Simulation summary

With r2SCAN, we obtain for RbY(SeO3)2 (Pnma) an oxygen 2p occupation number per atom of 4.9 and a barycentre of the filled part of the O 2p band referenced to the valence band edge E_v of -2.42 eV.
With r2SCAN+U, we obtain for Ba3ScNp2O9 (Cm) a neptunium 5f occupation number per atom of 3.7, a barycentre of the filled part of the Np 5f band referenced to the valence band edge E_v of -1.49 eV, an oxygen 2p occupation number per atom of 4.9 and a barycentre of the filled part of the O 2p band referenced to the valence band edge E_v of -3.23 eV.
Calculations on Ra2LaCu2TaO8 (P4/mmm) with r2SCAN+U yield a tantalum 5d occupation number per atom of 2.4, a barycentre of the filled part of the Ta 5d band referenced to the valence band edge E_v of -3.96 eV, an oxygen 2p occupation number per atom of 5.1 and a barycentre of the filled part of the O 2p band referenced to the valence band edge E_v of -2.19 eV.
With r2SCAN+rVV10, we obtain for C9H6Cd2Cl3N7 (P21) a cadmium 4d occupation number per atom of 10, a barycentre of the filled part of the Cd 4d band referenced to the valence band edge E_v of -6.52 eV, a carbon 2p occupation number per atom of 2.7, a barycentre of the filled part of the C 2p band referenced to the valence band edge E_v of -4.90 eV, a nitrogen 2p occupation number per atom of 3.4 and a barycentre of the filled part of the N 2p band referenced to the valence band edge E_v of -4.54 eV.
With r2SCAN, we obtain for La2Cu4AlGe3 (P-4m2) an aluminum 3p occupation number per atom of 2.3, a centroid of the occupied Al 3p PDOS (E_F = 0) of -3.27 eV, a germanium 4s occupation number per atom of 1.4, a centroid of the occupied Ge 4s PDOS (E_F = 0) of -8.77 eV, a germanium 4p occupation number per atom of 3.2 and a centroid of the occupied Ge 4p PDOS (E_F = 0) of -2.94 eV.
With r2SCAN, we obtain for LaRh12B6 (R-3m) a boron 2p occupation number per atom of 2.4 and a centroid of the occupied B 2p PDOS (E_F = 0) of -4.46 eV.
With r2SCAN+rVV10, we obtain for C14H8Cl2CuO4 (P21/c) a copper 3d occupation number per atom of 9.2, a barycentre of the filled part of the Cu 3d band referenced to the valence band edge E_v of -2.43 eV, a hydrogen 1s occupation number per atom of 0.7, a barycentre of the filled part of the H 1s band referenced to the valence band edge E_v of -6.30 eV, a carbon 2p occupation number per atom of 2.5 and a barycentre of the filled part of the C 2p band referenced to the valence band edge E_v of -5.41 eV.
With r2SCAN+rVV10, we obtain for C10H11Cl5N2Re (P21/m) a nitrogen 2p occupation number per atom of 3.2, a barycentre of the filled part of the N 2p band referenced to the valence band edge E_v of -6.20 eV, a hydrogen 1s occupation number per atom of 0.6, a barycentre of the filled part of the H 1s band referenced to the valence band edge E_v of -6.42 eV, a rhenium 5d occupation number per atom of 4.9 and a barycentre of the filled part of the Re 5d band referenced to the valence band edge E_v of -2.85 eV.
With r2SCAN, we obtain for Sr5TaN5 (Pbcm) a tantalum 5d occupation number per atom of 3.0, a barycentre of the filled part of the Ta 5d band referenced to the valence band edge E_v of -2.52 eV, a nitrogen 2p occupation number per atom of 4.6 and a barycentre of the filled part of the N 2p band referenced to the valence band edge E_v of -1.38 eV.
Calculations on norbergite-type Fe3BO6 with r2SCAN+U yield an iron 3d occupation number per atom of 5.7, a barycentre of the filled part of the Fe 3d band referenced to the valence band edge E_v of -5.75 eV, a boron 2p occupation number per atom of 0.9, a barycentre of the filled part of the B 2p band referenced to the valence band edge E_v of -5.82 eV, an oxygen 2p occupation number per atom of 5.1 and a barycentre of the filled part of the O 2p band referenced to the valence band edge E_v of -3.48 eV.
With r2SCAN+rVV10, we obtain for RaGa2GeSe6 (P1) a gallium 4s occupation number per atom of 1.0, a barycentre of the filled part of the Ga 4s band referenced to the valence band edge E_v of -7.01 eV, a gallium 4p occupation number per atom of 1.8, a germanium 4s occupation number per atom of 1.3, a barycentre of the filled part of the Ge 4s band referenced to the valence band edge E_v of -9.38 eV and a germanium 4p occupation number per atom of 2.3.
With r2SCAN, we obtain for EuB2S4 (P21/c) a europium 5d occupation number per atom of 1.2, a europium 4f occupation number per atom of 7.0, a barycentre of the filled part of the Eu 4f band referenced to the valence band edge E_v of -0.08 eV, a boron 2p occupation number per atom of 2.3, a sulfur 3p occupation number per atom of 4.4 and a barycentre of the filled part of the S 3p band referenced to the valence band edge E_v of -4.79 eV.